Simulation summary

compound & symmetry & system & theory & remark & result \\
\hline
PdPtTe2 & No. 164 & neutral N interstitial, 36-atom cell & PBEsol & - & density of electronic states g(E) within roughly 0.4 eV on either side of the Fermi level 0.521 states/eV per atom \\
Al2NP & P3m1 & (11-20) surface, 12.2 Å film & PBE & - & ionization energy 4.9 eV \\
CN2NbTa2(010) slab & No. 38 & 18.3 Å film & r²SCAN & - & work function φ 4.6 eV \\
BiSb3Se6 & - & substitutional Ti on the Sb site (site 1 of 3) in a sheet, 1 in 6 & PBEsol & doubtful & work function φ 4.6 eV \\
AlAs4Ga3(11-20) slab & No. 156 & 10.1 Å film & PBE0@PBE & - & EA 3.4 eV \\
GeLaPt(110) slab & No. 109 & 6.1 Å film & PBE & - & work function φ 3.5 eV \\
zinc-blende BP & No. 216 & - & PBE & - & ω_max(Γ) of the simulation cell 799.3 cm-1 \\
Mo4S5Se3 & No. 156 & substitutional In on the Mo site (site 3 of 4), 1 in 12 & PBE+D3(BJ) & doubtful & cell spin magnetic moment 0.280 μB; largest local magnetic moment (spin contribution) 0.089 μB \\
AsCuSiZr(100) slab & No. 129 & 3.6 Å film & PET-OMAD-S (machine-learned potential) & - & surface energy per unit area 1.5 J/m2 \\
Ge2STe(010) slab & No. 8 & 9.9 Å film & HSE06@PBE & - & ionization energy 4.9 eV \\
IrCo2Al & Immm & (010) surface, 4.1 Å film & PET-OMat-S (machine-learned potential) & - & surface energy per unit area 1.9 J/m2 \\
delafossite AgInO2 & - & neutral Ag antisite on the In site, 28-atom cell, from the pure elements & PBE & - & defect formation enthalpy ΔHf 4.3 eV \\